DFT results

compound, space group, system, theory, result, measured
(021) Zr3Co surface, Cmcm, -, r²SCAN, surface energy per unit area 1.85 J/m^2, -
VW2B4, Immm, -, r²SCAN, V/N 9.3 Å^3/atom, -
WGeAs, C2/m, -, r²SCAN, calculated bandgap energy 0.00 eV, -
AcSBr, P21/c, -, HSE, calculated bandgap energy 4.26 eV, -
defect chalcopyrite ZnIn2Te4, -, -, r²SCAN+rVV10, ρ_calc 5.72 g cm⁻³; ΔE vs. competing phases -17 meV atom⁻¹; cohesive energy 2.90 eV per atom, "density = 5.82 g/cm³ (direct experimental density, not x-ray)"
MgIrF6, R-3, temperature: 300, "Boltzmann equation in PET-OMat, on a structure that the potential relaxed and DFT didn't", "average phonon linewidth-to-frequency ratio at 300 K from the Boltzmann transport equation with a machine-learned interatomic potential 3.21 %; ratio of coherences' conductivity κC to total lattice thermal conductivity at 300 K (Boltzmann equation, machine-learned force field) 4.84 %; MLIP-BTE ratio of four-phonon to total scattering for heat-conducting modes at T = 300 K 12.1 %; mean free path above which phonons carry half of the heat at 300 K (Boltzmann transport, machine-learned potential) 28.1 nm", -
U2Ru6B, Fm-3m, -, r²SCAN, bulk modulus 260 GPa, -
Nb3Sb2Te5, I-43m, -, r²SCAN, lowest antisite pair formation energy -0.05 eV, -
Sc3InS6, I41/amd, "neutral missing S atom (v_{S}), S-rich limit", r²SCAN, E_f 2.58 eV, -
CuGeAsS, Pmn21, -, HSE, ΔHf -0.28 eV per atom, -
Mg2SnSe4, I-4, -, r²SCAN+rVV10, magnetic moment per atom 0.00 μB/atom, -
(110) Y2BiO surface, P4/nmm, -, r²SCAN+rVV10, work function Φ 2.78 eV, -
(20-1) Hf2CuGe2 surface, C2/m, -, r²SCAN, surface energy per unit area 1.47 J/m^2, -
NbNiOs, P63/mmc, -, r²SCAN, bulk modulus 284 GPa, -
(310) Nb3Si surface, I-4, -, r²SCAN, surface energy per unit area 2.36 J/m^2, -
Y2Pt2In, P4/mbm, -, r²SCAN, V/N 22.0 Å^3/atom, -